- hydroxylated low-cristobalite SiO$_2$(101) with 4.9 non-geminal silanols per nm², etch step (*O)2(*S)SiF + HF(g) + H2O(g) → (*O)(*S)SiF2 + *OH + H2O(g) (HF breaking the Si-O back bond, with H2O as the proton's relay; S in place of one of the site's O neighbours), 1.63 nm² cell: r²SCAN+rVV10 (remark: this method missed its lab check on barriers) activation energy E$_a$, referenced to the adsorbed state 1.14 eV, energy of the transition state relative to the isolated reactants -0.17 eV, activation energy of the reverse reaction, measured from the adsorbed products 0.25 eV
- silicon (100)-(2×1) with a single chlorine on each dimer atom, etch step (*Ge)2(*GeCl)SiCl + Cl(g) → (*Ge)2SiCl2 + *GeCl• (Cl• breaking the Si-Ge dimer bond, from the Si side; Ge in place of three of the site's Si neighbours), 1.18 nm² cell: HSE06-D3(BJ)//r²SCAN+rVV10 (remark: this method missed its lab check on barriers; a structure isn't fully relaxed; its electronic state is in doubt; other bonds change too; semilocal DFT tends to lower or remove radicals' barriers; the etchant has already bound at the start; the saddle may be that of another motion) E$_{TS}$ − E$_{intermediate}$ 0.50 eV
- Si0.5Ge0.5(100)-(2×1), with one Cl on each dimer atom, etch step (*Si)SiCl3 + H(g) → *Si• + SiHCl3(g) (H• breaking the last Si-Si back bond; once the site has reacted with 2 Cl2), 1.22 nm² cell: HSE06-D3(BJ)//r²SCAN+rVV10 with a ωB97M-V cluster correction (remark: r2SCAN+rVV10 missed its lab check on barriers; includes the strain of a crowded layer; one random arrangement of the alloy; semilocal DFT tends to lower or remove radicals' barriers; the saddle covers only part of the step) activation energy E$_a$, referenced to the adsorbed state 0.51 eV, energy of the transition state relative to the isolated reactants 0.52 eV, overall activation barrier including product desorption (maximum energy increase from any state to a subsequent one) 0.52 eV
- β-Si$_3$N$_4$(0001) surface with 6.0 NH$_2$/nm² and 6.0 NH/nm², reaction N-H* + SiMe3(OMe) → N-SiMe3* + MeOH (first ligand exchange), 1.50 nm² cell: ωB97M-V//r²SCAN+rVV10 (remark: r2SCAN+rVV10 missed its lab check on barriers) E$_a$ (relative to the adsorbed state) 1.47 eV, apparent activation energy (TS relative to the separated reactants) 0.96 eV, reverse reaction barrier relative to the adsorbed product state 1.06 eV, effective energy barrier including the desorption step (largest climb from any state to any later state) 1.47 eV